Calculated properties

Formula & Space group & System & Functional & Remark & Result \\
\hline
4H-silicon carbide & P6$_3$mc & scandium–fluorine defect pair (Sc$_{Si}$–F$_{i}$), 4H polytype, charge +1, spin 1/2, on the quasi-cubic site of Si, about Cs symmetry, nucleus: F with 1 C at 1.45 Å and 1 Sc at 1.88 Å, part of the defect, 2.48 Å from the atom with the most spin & r²SCAN on HSE06 geometries & in a test radical the isotropic part was over 25% off the all-electron value & Fermi contact hyperfine constant for ¹⁹F 100 MHz; ¹⁹F axial hyperfine parameter (A∥ − a$_{iso}$)/2 24.2 MHz \\
formation of [CeF2(OH)(H2O)4]⁺(aq) from [CeF2(H2O)6]²⁺(aq) with release of H⁺ and H2O into solution & - & - & r²SCAN-D4/SMD//B3LYP-D4 with 12 explicit outer waters & the same calculation in ωB97M-V/SMD missed its lab check; the method's mean absolute error on like measurements is 2.6 log units & pK_a at 25 °C 0.9 \\
amorphous 2:1:2 indium-gallium-zinc oxide & - & Zn atom (neighbours O at 1.90, 1.96 and 1.97 Å; H at 1.70 Å; nearest metal Zn at 2.66 Å; 1.7 Å from the defect) at an O vacancy with one H 2.3 Å away (charge -1; as H on metal; the missing O was bonded to 2 In and 1 Zn; the metals nearest to the vacant site are In at 1.6 Å, In at 1.8 Å, Zn at 2.3 Å, Zn at 2.8 Å and Zn at 3.3 Å) & HSE06 on r²SCAN geometries & such values missed their lab check; a learned potential made the glass; metals trap two of the electrons, and in HSE06 such forms are almost never as stable as charge +1 & ⁶⁷Zn quadrupole coupling C_Q (eQV_zz/h) -7.6 MHz; EFG asymmetry parameter η 0.87 \\
elementary step Al(CH$_3$)$_2$Cl$_2$* + * → Al(CH$_3$)$_2$Cl* + Cl* on Ni$_2$Al$_3$(10-11) with Al termination & - & - & rev-vdW-DF2 & this method missed its lab check & forward barrier E$_a$,fwd, referenced to the adsorbed reactant 0.11 eV \\
gallium nitride & - & cadmium–silicon defect pair (Cd$_{Ga}$–Si$_{Ga}$), most favourable atomic arrangement for each defect charge & DD-r²SCAN & not checked against measurements & (1+/0) charge transition level above the VBM 0.39 eV; d(E$_T$ − E$_V$)/dp, +1/0 level -4 meV/GPa; pressure coefficient of the (+1/0) transition level relative to the conduction band, as depth below the CBM 41 meV/GPa \\
gaseous CoH(CO) & - & name: carbonylhydridocobalt & binary-encounter-Bethe (BEB) theory on G0W0 levels//ωB97X-D3(BJ) & not checked against measurements & peak electron-impact total ionization cross section (TICS) 7.72 Å²; electron energy at which the ionization cross section peaks 94 eV \\
niobium & - & niobium-vacancy-assisted migration of niobium-site palladium, path: the lowest for long-range travel & r2SCAN meta-GGA & an unconfirmed saddle; the same calculation in PBEsol missed its lab check & lowest principal value of the elastic dipole difference, saddle point minus orientation-averaged ground state (positive = expansive) -5.0 eV; intermediate principal value of the saddle-point elastic dipole tensor relative to the orientation-averaged ground state (positive = expansive) 4.0 eV; ΔP$_{max}$, largest principal elastic dipole of the transition state after subtracting the orientation-averaged ground-state dipole (positive for dilatation of the crystal) 4.0 eV \\
amorphous 2:3:1 indium-gallium-zinc oxide & - & O atom (bonded to 2 In and 1 Ga at 1.86 to 2.16 Å), defect-free, melt-quenched sample 6 & r²SCAN with semicore states & such values missed their lab check; a learned potential made the glass & ¹⁷O quadrupole coupling constant (C_Q) 3.26 MHz \\
diffusion of niobium in bulk molybdenum & - & - & GGA-PBEsol & the same calculation in r2SCAN missed its lab check & substitutional Nb energy relative to the most stable Nb site there 0.00 eV; energy of the Nb–vacancy complex on Mo sites above the most stable Nb configuration there 2.97 eV \\
gas-phase dissociative electron attachment e⁻ + Mn(OH)(acac) → Mn(acac)⁻ + OH & - & acac: acetylacetonato & ωB97M-V//ωB97X-D3(BJ) & not checked against measurements & thermochemical threshold at 0 K 3.86 eV \\
exchange reaction RuHF$_4$(g) + SiH$_4$(g) → RuH$_2$F$_3$(g) + SiH$_3$F(g) & - & - & ωB97X-D3(BJ) & - & Si-F distance (new bond, second product) 1.61 Å; Mayer bond index for the Si-F bond formed in the second product 1.06; q$_{Hirshfeld}$(Si) in product 2 0.43 e \\
SiCO glass without hydrogen (carbon content 9 at.%, represented by Si$_{42}$C$_{10}$O$_{64}$) & - & reaction Si-C + H2S → Si-SH + H-C of one molecule with one Si-C bond, product end of the path, representative 1.93 Å Si–C bond, Si with 2 O and 2 C, departing C with 4 Si at 108°, 111° and 127° to the bond & r²SCAN+rVV10 & the glass is a bond-switching model & Si–C distance for the scissile bond (attacked to departing atom) 3.29 Å; d(Si–S) between the attacked atom and the S from the molecule 2.16 Å; distance between the attacking molecule's sulfur and the transferring hydrogen 2.25 Å; distance of the transferred hydrogen atom from the leaving carbon atom 1.09 Å \\
GaN:Ca,Sn (12.5 and 12.5 cat%, respectively), layered hexagonal structure with the layers fixed flat & - & zero external stress, random alloy modelled by one Ga$_{36}$Ca$_6$Sn$_6$N$_{48}$ SQS & GGA-PBEsol & not checked against measurements & relative energy with respect to the wurtzite phase 326.0 meV per formula unit \\
aqueous reaction with reactants NH$_2$OH and GeH$_2$(OH)(SiH$_3$) and products GeH$_2$(OH)(ONH$_2$) and SiH$_4$ & - & in pure water, 1 M undissociated molecules, continuum solvation only & PBE0-D3(BJ)/SMD//B3LYP-D4 & checked against only a few measurements & G(products) − G(reactants) at 25 °C -11.9 kJ mol⁻¹ \\
oxidation of the Si-Si bond in the silicon cluster model SiH(SiH$_3$)$_2$-SiH$_3$ by H$_2$O$_2$ in aqueous solution & - & 1 further explicit water, etchant at 1 mol/L, an alternative to the lowest path found, one-step oxidation & ωB97M-V/C-PCM//B3LYP-D4 & this method missed its lab check & Gibbs energy of activation at 25 °C taken as the largest increase from the reactants or any preceding minimum 158.5 kJ mol⁻¹ \\
SiO$_2$-on-Si$_3$N$_4$ structure & - & N atom (bonded to 3 Si at 1.70 to 1.71 Å; 3.3 Å from the defect's centre; 5.6 Å into the amorphous Si3N4 from the other interface) at a Si dangling bond (backed by three N) (charge -1; 6.9 Å into the amorphous Si3N4 from the interface) in a stack & PBEsol ΔSCF on HSE06 geometries & atoms' shifts narrowly missed their lab check; one small model of the interface & N 1s BE shift vs. the same atom without the defect -0.59 eV; ΔE$_B$^initial(N 1s) vs. the same atom without the defect -0.60 eV; final-state (screening) contribution to the N 1s binding energy shift relative to the same atom in the defect-free structure 0.01 eV \\
Pt(MeCp)Me3 adsorbed on bare NiSi(010), in the setting Pnma, whose b is the shortest axis & - & coverage 0.89 per nm², reacted: split into PtC2H6 (on Ni and Si), C6H7 (on Ni and Si) and CH3 (on Si), 6 Pt-C bonds opened & vdW-DF2 & not checked against measurements; the thin slab distorts; the surface is metastable, as it has a lower form; other products may be lower & energy change on reactive adsorption of the gas-phase molecule (negative if exothermic) -3.22 eV \\
(001)-oriented anatase TiO$_2$ after surface hydroxylation (4.7 × 10¹⁴ terminal OH groups/cm²) & - & N atom (in C8H24N4Ta; bonded to 2 C and Ta; one of 4 alike) of the adsorbed product of the step O-H* + Ta(NMe2)5 → O-Ta(NMe2)4* + HNMe2, θ = 0.78 nm⁻² & HSE06 ΔSCF on r²SCAN+rVV10 geometries & not checked against measurements; the real surface's full reconstruction is left out; the product may have lower forms & shift of the N 1s binding energy relative to N bonded to 2 C and Ta in gaseous Ta(NMe2)5, mean over 5 alike atoms 0.77 eV \\
the aqueous cleavage of the Si-Br bond of Si(SiH3)3-Br (a cluster model of silicon after a halogen's etch) by water & - & 4 further explicit waters, in pure water, associative path & ωB97M-V/SMD//B3LYP-D4 & this method missed its lab check & ΔG$_{RC}$ relative to isolated reactants (T = 25 °C) 23.5 kJ mol⁻¹; ΔG of the adduct intermediate with respect to the separate reactants at 25 °C 10.6 kJ mol⁻¹; Gibbs energy ΔG of the post-reactive complex relative to the reactants at infinite separation (25 °C) -6.7 kJ mol⁻¹ \\
amorphous phase of Ni$_{72}$Al$_{18}$O$_{10}$ & - & quenched from the melt, started from a ferromagnetic spin configuration & r²SCAN on PBEsol geometries & its elements have begun to separate, so it may depend on the cell's size; this functional tends to overestimate metals' moments; a learned potential made the glass & mean site moment size 0.36 μB; largest atomic moment (magnitude) 0.96 μB \\
α-Al$_2$O$_3$(0001) (hydroxylated, bridging OH: 15.3 nm⁻²) & - & band of the skeletal bend at C bonded to three C and Ru (the lower in wavenumber of 2 such; one mode per cell) at the reacting site after the step Ru(dmbd)(CO)3 → Ru(dmbd)(CO)2* + CO (dmbd = 2,3-dimethylbutadiene), cell area 1.4 nm² & r²SCAN+rVV10 & such values missed their lab check in r2SCAN+rVV10; the product may have lower forms & wave number (harmonic) 453 cm⁻¹; harmonic freq. (deuterated, H → D) 407 cm⁻¹ \\
a free-standing (101) film of 8 cation layers cut from polar orthorhombic (Pca21) HfO2 & - & polar axis c, with 3 HCl taken up on each face per 36 Å² cell & LDA on r²SCAN+rVV10 geometries & not checked against measurements; it may have no barrier to the lower form; sensitive to the arrangement of H; only metastable & vacuum level offset ΔE$_{vac}$ (positive polar face minus negative polar face) -0.54 eV \\
bare (100) face of TiN & - & C atom (in C2H5Zn; bonded to 3 H and C) of the adsorbed product of the step ZnEt2 → ZnEt* + Et*, θ = 0.86 nm⁻² & PBEsol ΔSCF on r²SCAN+rVV10 geometries & not checked against measurements; the product may have lower forms & C 1s CLS (reference: C bonded to 3 H and C in gas-phase Et2Zn, work function φ of the adsorbate-free surface added) -2.19 eV \\
reaction ZrCp2Cl2* → ZrCp2Cl* + Cl* on Si-terminated ZrSi2(021) (axes c < a < b) & - & - & rev-vdW-DF2 & DFT didn't follow the whole path & transition-state Zr–Cl bond length for the bond being broken 3.29 Å; magnitude of the imaginary frequency at the transition state in the rigid-slab approximation 83 cm⁻¹; net charge on the adsorbate at the saddle point (Bader partitioning) -0.35 e; zero-point energy correction to the forward activation energy -0.02 eV \\
titanium carbide & Fm-3m & vacancy-mediated migration of lanthanum, substituting for Ti, as a complex with a vacant Ti site & RPBE on r²SCAN geometries & the same calculation in r2SCAN missed its lab check; a lower path may be missing & Q at fixed vacancy concentration 1.82 eV \\
zinc-blende GeSi & - & niobium at the silicon position (Nb$_{Si}$) & HSE06 hybrid DFT & unreliable, as a larger cell changes the relaxation energy greatly & Franck-Condon shift d$_{FC}$ for capture of an electron by a center of charge 0 0.09 eV; ⟨ħω⟩ (e⁻ capture, initial q = 0) 34 meV \\
α-cristobalite SiO2(101) with 4.9 single silanols per nm² & - & reaction O-GaMe2* + AcOH → O-GaMe(OAc)* + CH4 (co-reactant's ligand exchange; following O-H* + GaMe3 → O-GaMe2* + CH4; the grafted Ga is bonded to one O and one OH of the surface), 1.63 nm² cell & HSE06-D3(BJ)//r²SCAN+rVV10 with a CCSD(T) cluster correction & not checked against measurements; includes a rearrangement of the surface & binding energy of the reactant to the surface (negative if bound) -0.96 eV \\
amorphous In-Zn-O with In:Zn = 1:5 & - & Zn atom (bonded to 4 O; to 5 O without the defect; 3.57 Å from the defect) at interstitial H (charge -1; as H on metal; nearest metals Zn at 1.7 Å, Zn at 1.7 Å, Zn at 1.9 Å, Zn at 3.1 Å and Zn at 3.2 Å) & LAK on r²SCAN geometries & such values missed their lab check; a learned potential made the glass; usually not the lowest form at this charge & ⁶⁷Zn quadrupole coupling C_Q (eQV_zz/h) -21.8 MHz \\
wurtzite Al$_{0.67}$Sc$_{0.33}$N(0001) capacitor with short-circuited Mo(110) electrodes & - & 8 cation planes thick, ordered alloy with zigzag chains of the rarer cation, bcc Mo strained to fit the film, single domain, with Mg in place of all the outermost cations at its top interface, polarized away from the top interface & r²SCAN+rVV10 & not checked against measurements & top-contact Schottky barrier for electrons minus that of the stoichiometric contact 0.62 eV \\
monoclinic zirconia & P2$_1$/c & tantalum–vacancy defect pair (Ta$_{Zr}$–V$_{O}$), charge 0, spin 1/2, on the O site with 4 Zr at a mean 2.21 Å, about C1 symmetry, nucleus: O with 4 Zr at 2.11 to 2.34 Å, 3.89 Å from the atom with the most spin & r²SCAN on HSE06 geometries & - & ¹⁷O nuclear quadrupole coupling e²Qq/h -1.29 MHz; Voronoi atomic spin population ρ 0.023 electrons \\
individual In adatom on a bare (100)-oriented cubic TaN substrate with structural distortion & - & - & rev-vdW-DF2 & a soft, vacancy-free slab, unlike the real crystal & shortest distance to an N atom at the transition state of the lowest-barrier hop 2.83 Å; perpendicular height at the transition state for the most favourable hop, referenced to the clean surface's highest atom 2.04 Å; net atomic charge from Bader analysis at the saddle of the easiest hop 0.14 e; abs(m$_s$) of the adatom from Hirshfeld partitioning, saddle point of the lowest-barrier hop 0.00 μB \\
SiHOC(CF$_3$)(CHC(CF$_3$)(O))(ads) → SiOC(CF$_3$)(CHC(CF$_3$)(O))(ads) + H(ads) on Cu(111) & - & - & rev-vdW-DF2 & this method missed its lab check; a lower path, on which other bonds change too, may exist & forward barrier E$_a$,fwd, referenced to the adsorbed reactant 0.66 eV \\